Computed values

At the r2SCAN-D4//ωB97X-D3(BJ) level, the gas-phase protolysis HfI4 + PH3 → Hf(PH2)I3 + HI (remark: the same calculation in ωB97M-V missed its lab check on transition metals' reaction enthalpies) shows a reaction enthalpy at 298 K of 127.5 kJ/mol.

According to r2SCAN+rVV10, a surface N atom (bonded to 2 H, and to O of the adsorbate; 1.2 Å above the adsorbate-free surface's top heavy atom) beside reacted atomic O (turned into H2NO (with NH2 from the slab, on Hf)) on aminated monoclinic HfO2(001), with 3.8 bridging NH2 and 3.8 bridging OH per nm² (coverage 0.95 per nm²) (remark: the surface is metastable, as it has a lower form; other products may be lower) has a bond length N-H of 1.02 Å and a bond length N-O (to the adsorbate) of 1.43 Å.

At the r2SCAN on HSE06 geometries level, a nearest-neighbor N_O–N_O pair in cassiterite (SnO2) (charge +1, spin 1/2, about C1 symmetry, nucleus: Sn with 5 O at 2.03 to 2.08 Å and 1 N at 2.13 Å, 2.13 Å from the atom with the most spin) (remark: this charge is never the stable one) shows a net spin on the atom (in its Voronoi cell) of -0.006 electrons.

At the RPBE//rev-vdW-DF2 level, RhCl(CO)2* → RhCl(CO)* + CO* on Rh(211) precovered with 11.2 H atoms/nm² (1.07 nm² of surface per periodic cell) (remark: the barrier may be too high, as the path starts above the reactants' lowest state) shows an activation barrier from the adsorbed reactant of 0.33 eV and an energy of the transition state less that on the clean surface, both relative to the gas of 0.98 eV.

According to r2SCAN ΔSCF on HSE06 geometries, a Si atom (bonded to 3 C at 1.97 to 2.01 Å; 3.0 Å from the defect's centre; 0.5 Å into the 4H-SiC from the interface at the Si face (0001) of 4H-SiC) at an O vacancy with added H (charge -1; 1.6 Å into the amorphous SiO2 from the interface at the Si face (0001) of 4H-SiC) in a stack of nitrided SiO2 film on the polar 4H-SiC surfaces (remark: atoms' shifts narrowly missed their lab check; one small model of the interface; a lower structure may be missing; the frozen core made Si's shifts 12% too large in test molecules) has a core-level Si 2p binding-energy shift (relative to the mean line inside the 4H-SiC without the defect) of -2.27 eV.

According to DFT-r2SCAN, an O atom (bonded to 2 Ga and 1 Zn; 2.92 Å from the defect) at an O vacancy holding two H (charge 0; as two H on metals; the missing O was bonded to 2 Ga and 2 Zn; nearest metals Ga at 2.2 Å, Ga at 2.4 Å, Zn at 2.5 Å, Zn at 2.6 Å and Ga at 3.6 Å) in amorphous Ga-Zn oxide (Ga:Zn = 2:1) (remark: not checked against measurements; a learned potential made the glass; with the core hole its sign may differ) has an initial-state O 1s binding-energy shift (relative to its element's mean in the defect-free film) of -0.76 eV and an initial-state O 1s binding-energy shift (relative to the same atom without the defect) of 0.28 eV.

At the DFT-r2SCAN level, a freestanding [110]-oriented nanowire, 0.99 nm in diameter, of Os2Al3 intermetallic in I4/mmm, tetragonal (25-atom Al15Os10 repeat unit, axial transport at 300 K) (remark: not checked against measurements; partly reconstructed from the ideal cut; magnetic here, unlike the bulk, perhaps spuriously; functionals differ widely on its moments; another spin state competes) shows a ballistic conductance of 3.00 G₀, a ballistic conductance per cross-sectional area of 0.299 ×10¹⁵ S/m², a ratio to the bulk's ballistic conductance per area of 0.535, a ratio to the bulk's conductivity (at the same constant relaxation time) of 0.236 and a share of the ballistic conductance in the majority spin channel of 36 %.

At the HSE06 + one-dimensional multiphonon theory level, Au_Mg in MgO (magnesium oxide) in Fm-3m, cubic (net magnetization 2 μB (q = +1), 1 μB (q = 0)) (remark: the spin is unsure; the carrier changes its orbital on the way; other routes probably dominate; such values missed their lab check badly, and real capture can be far faster) shows a direct multiphonon capture cross-section at 300 K (hole capture at charge 0) of 6e-23 cm², a direct multiphonon capture cross-section at 150 K (hole capture at charge 0) of 4.7e-23 cm², a direct multiphonon capture cross-section at 450 K (hole capture at charge 0) of 1.1e-22 cm², a direct multiphonon capture coefficient at 300 K (hole capture at charge 0) of 4.7e-16 cm³/s and an activation energy of the capture cross-section near 300 K (hole capture at charge 0) of 0.03 eV.

At the rev-vdW-DF2 level, the reaction Co(CO)3(NO)* → Co(CO)2(NO)* + CO* on Co/Si-terminated CoSi(100) precovered with 5.1 CH3 per nm² (1.17 nm² cell) (remark: this method missed its lab check on clean surfaces' barriers; the barrier may be too high, as the path starts above the reactants' lowest state; the layer rearranges into a higher form than its reference, and a lower one may exist; any barrier to entering the layer is left out) shows an energy of the transition state relative to the gas-phase reactant of -1.23 eV.

At the r2SCAN with half a core hole level, the O atom (of those within 4 Å) whose 1s level changes most at an O vacancy (charge +2) in a-InGaZnO (In:Ga:Zn = 3:1:1) (remark: such values missed their lab check; a learned potential made the glass; some sites aren't minima in HSE06; some sites include a lasting rearrangement of the glass) shows an onset of the O K-edge absorption (where the cross-section reaches 0.25 Mb, with 1 eV broadening, calibrated to ZnO's measured peak, mean over 34 sites) of 531.55 eV, an onset of the O K-edge absorption (where the cross-section reaches 0.25 Mb, with 1 eV broadening, calibrated to ZnO's measured peak, lowest of 34 sites) of 530.54 eV, an onset of the O K-edge absorption (where the cross-section reaches 0.25 Mb, with 1 eV broadening, calibrated to ZnO's measured peak, highest of 34 sites) of 532.63 eV, a scatter (1σ) of the onset of the O K-edge absorption (over 34 sites) of 0.56 eV and an onset of the O K-edge absorption (where the cross-section reaches 0.25 Mb, with 1 eV broadening, calibrated to ZnO's measured peak, mean over the 5 sites where it's bonded to 2 In, 1 Ga and 1 Zn) of 531.63 eV.

According to RPBE//rev-vdW-DF2, hydrogen transfer from cyclo[CH2CH2CH2CHCH]* to the Ni/Si-terminated NiSi(010) surface (axes b < a < c), giving cyclo[CH2CH2CHCHCH]* + H* (remark: not checked against measurements) has a reaction energy (each species adsorbed separately) of 0.40 eV.

At the LAK on r2SCAN geometries level, an O atom (bonded to 1 Ga and 2 Zn; 2.79 Å from the defect) at an O vacancy holding two H (charge +2; as one H on metal and a hydroxyl; the missing O was bonded to 1 Ga and 3 Zn; nearest metals Ga at 1.7 Å, Zn at 2.1 Å, Zn at 2.1 Å, Zn at 2.3 Å and Zn at 3.4 Å) in amorphous Ga-Zn mixed oxide with a molar Ga-to-Zn ratio of 1:5 (remark: such values missed their lab check; a learned potential made the glass) shows a quadrupole coupling C_Q of ¹⁷O of 4.52 MHz.

At the LC-ωPBE-D3(BJ)/SMD//B3LYP-D4 level, the reaction H2O + Sn(OH)3(OSiF3) → SiF3(OH) + Sn(OH)4 in aqueous solution (pure water as a continuum only, non-dissociated solutes at 1 mol/L) (remark: checked against only a few measurements) shows a Gibbs energy of reaction at 25 °C of 3.6 kJ/mol.

According to DFT-r2SCAN, an O atom (bonded to 2 Ga and 1 Zn; 2.63 Å from the defect) at an O vacancy holding two H (charge 0; as two H on metals; the missing O was bonded to 2 Ga and 1 Zn; nearest metals Ga at 1.7 Å, Zn at 2.6 Å, Ga at 2.6 Å, Ga at 3.1 Å and Ga at 3.1 Å) in amorphous In-Ga-Zn oxide (In:Ga:Zn = 1:2:1) (remark: not checked against measurements; a learned potential made the glass; includes a lasting rearrangement of the glass; with the core hole its sign may differ) has an initial-state O 1s binding-energy shift (relative to its element's mean in the defect-free film) of 0.20 eV and an initial-state O 1s binding-energy shift (relative to the same atom without the defect) of 0.12 eV.

At the HSE06 (partly with r2SCAN force constants) + T-matrix and Boltzmann transport level, As_i in wurtzite BeO (BTE-RTA, T = 300 K, q = +3, n_def = 1e20 cm⁻³, carrier-phonon scattering not included) (remark: the same calculation in r2SCAN missed its lab check on dopants that give free carriers; the defect's scattering is probably a little low) shows a phonon frequency (below which 50% of the heat is carried) of 8.2 THz and a phonon mean free path (below which 50% of the heat is carried) of 26 nm.

At the LC-ωPBE-D3(BJ)/SMD//B3LYP-D4 level, the aqueous oxidation of the Si-H bond in SiF3-H by H2O2 with NH3 (3 extra waters included explicitly, relative to the preassociated etchant at 1 M, multistep oxidation path) (remark: this method missed its lab check; no saddle was found, so a constrained structure stands in for it) shows a Gibbs energy of the first transition state relative to the separated reactants (Si-O forms and H transfer, 25 °C) of 34.9 kJ/mol.

According to r2SCAN+rVV10, zinc blende AlN with Sr on 8.33% of the cation sites and Hf on 8.33% of the cation sites (stress-free, one quasi-random Al40Sr4Hf4N48 cell) (remark: not checked against measurements) has an energy relative to the wurtzite phase of 51.5 meV per formula unit.

At the DFT-r2SCAN level, a nearest-neighbor Si_Ga–Ca_Ga pair in beta-Ga2O3 (charge 0, on the Ga site with 6 O at 1.94 to 2.07 Å and the Ga site with 4 O at 1.84 to 1.87 Å, atom: Si with 4 O at 1.61 to 1.66 Å, part of the defect) shows a Bader charge of Si (ground state) of 3.21 e.

According to r2SCAN+rVV10, Hf0.75Zr0.25O2 in the tetragonal P42/nmc structure with Gd replacing 6.25% of the cations, charge-balanced by vacancies on 1.56% of the O sites (zero pressure, one Hf23Zr7Gd2O63 SQS) has a mean Bader charge of Gd of 2.22 e, a mean Bader charge of Hf of 2.74 e, a mean Bader charge of Zr of 2.70 e and a mean Bader charge of O of -1.37 e.

At the RPBE//rev-vdW-DF2 level, the overall reaction NiCl2(g) + HCOOH(g) = Ni(s) + CO2(g) + 2HCl(g) (remark: this method missed its lab check, putting depositions too far uphill) shows an electronic reaction energy of -1.08 eV, a reaction free energy with each gas at 1 bar (200 °C) of -1.65 eV, a reaction free energy with each gas at 1 bar (300 °C) of -1.74 eV and a reaction free energy with each gas at 1 bar (400 °C) of -1.82 eV.

At the DFT-HSE06 level, a nearest-neighbor V_Si–Mg_Si pair in 4H-SiC in P63mc, hexagonal (on two quasi-cubic Si lattice sites, total spin moment 1 μB in the -1 charge state and 2 μB in the -2 charge state, a metastable rather than ground state in the -2 charge state) (remark: the same atoms are lower as another defect; may be a broken-symmetry spin state; the spin is unsure; the pair isn't bound at some charges; such values missed their lab check) shows a relaxation energy (charge -1, from the geometry of charge -2) of 0.48 eV, a Huang Rhys factor (charge -1, from the geometry of charge -2) of 8.6, an effective phonon energy (charge -1, along the -1/-2 configuration coordinate) of 49 meV, a relaxation energy (charge -2, from the geometry of charge -1) of 0.36 eV, a Huang Rhys factor (charge -2, from the geometry of charge -1) of 7.2 and an effective phonon energy (charge -2, along the -1/-2 configuration coordinate) of 41 meV.

At the HSE06-D3(BJ) on r2SCAN+rVV10 geometries level, one S atom on defective freestanding ML 1H-WSe2 (single Se vacancy in the top plane) (transition-state structure for through-plane transport) (remark: bonds of the sheet break open) shows a theoretical gap between the filled and empty levels at Γ (in a periodic sheet of 80 atoms) of 0.91 eV.

According to rev-vdW-DF2, an ordered monolayer of the alcohol C8H18O (R-OH → RO* + H*, R = octyl, H* on a surface anion) on bare GaN(10-10) (4.06 molecules per nm², 2 per cell) has a number of gauche bonds in the tails of 0 per cell, a mean number of bonds to the surface of 1 per molecule and a mean bond length from the molecule's O to the surface's Ga of 1.85 Å.

At the PBEsol ΔSCF on r2SCAN+rVV10 geometries level, a Br atom (bonded to Si) of intact adsorbed SiBr4 on 0.25 ML O(hcp)/Ru(0001)-(2×2) (at a coverage of 0.99/nm²) (remark: not checked against measurements; at best metastable, as a reacted form is lower) shows a core-level Br 3d5/2 binding-energy shift (relative to Br bonded to Si in gaseous SiBr4, after adding the adsorbate-free surface's work function) of -1.89 eV.

At the HISS level, an O-vacancy defect near the HfO2(100) (orthorhombic)/SiO2 (amorphous) interface (distance to interface 2 = 4.6 Å, in a-SiO2, Si coordination number 2) (remark: one site in one model; a metastable level in HSE06; not converged with the cell's size; the same calculation in HSE06 missed its lab check) shows a transition level above valence band of orthorhombic HfO2 (+2/+1) of 4.18 eV.

According to r2SCAN+rVV10, the band of the Al-O stretch of O bonded to two Al and Hf (one mode per cell) at the reacting site after the step HfCl4 → HfCl3* + Cl* on (0001)-oriented α-Al2O3 with a bare surface (cell covering 1.4 square nanometres) (remark: such values missed their lab check in r2SCAN+rVV10; other bonds also changed, which the equation doesn't show; the product may have lower forms; less sure, as it couples to atoms that were held) has a harmonic wavenumber of 738 cm-1.

At the DFT-r2SCAN level, interstitial B at the coincidence interface of tetragonal MoSi2(110) with O-terminated α-quartz SiO2(0001) (A = 1.59 nm² per solute, coincidence lattice of 9:7 surface meshes, azimuthal rotation 19°, SiO2 strained by 4.4% and 4%) (remark: not checked against measurements; an idealized interface, with no sites tried inside the SiO2; the partner has distorted; the conductor would break within itself first; the fracture surfaces are metastable; the bare oxygen-rich face may have a lower form) shows a free-surface segregation energy from an interstitial site in bulk MoSi2 (negative if bound) (solute on the MoSi2 fracture surface) of -2.52 eV.

At the DD-r2SCAN level, Al on Hf's site in HfZrO4 in Pc (net spin 1 μB at charge 0 and 0 μB at charge -1) (remark: the same atoms are lower as another defect; the carrier changes its orbital on the way; the host also self-traps holes; such barriers missed their lab check, and real ones can be far lower) shows a Marcus capture barrier (hole capture at charge -1) of 0.00 eV.

According to r2SCAN+rVV10 on r2SCAN geometries, K interstitial in a-Sc2O3 (charge state +1, EF at midgap, averaged over the lowest-energy site of each cell) (remark: not checked against measurements; a learned potential made the glass) has a solution energy (against bulk K) of -0.96 eV and a solution energy (against a free K atom) of -1.88 eV.

At the DFT-r2SCAN level, an P atom occupying an Zr site in amorphous Cu50Zr50 (average over sites) (remark: a learned potential made the glass) shows a Bader charge of P of -1.36 e, a Bader volume of P of 18.8 Å³, a magnetic moment of P of 0 μB and a distance from P to its nearest atom of 2.30 Å.

According to r2SCAN+rVV10//rev-vdW-DF2, the reaction Al(CH3CH(CH2)CH3)(hfac)* → Al(hfac)* + CH3CH(CH2)CH3* on Al/Cu-terminated θ-CuAl2(101) (hfac: hexafluoroacetylacetonate) (remark: the same calculation in rev-vdW-DF2 missed its lab check) has an activation barrier from the adsorbed reactant of 0.76 eV.

According to r2SCAN on HSE06 geometries, Pd_Al in wurtzite AlN in P63mc, hexagonal (charge -2, spin 1/2, about Cs symmetry, nucleus: N with 3 Al at 1.79 to 1.82 Å and 1 Pd at 2.20 Å, 2.2 Å from the atom with the most spin, mean of 2 alike) (remark: in a test radical the isotropic part was over 25% off the all-electron value) has an isotropic ¹⁴N hyperfine coupling a of 5.32 MHz and an axial ¹⁴N hyperfine coupling b (A∥ = a + 2b) of 3.10 MHz.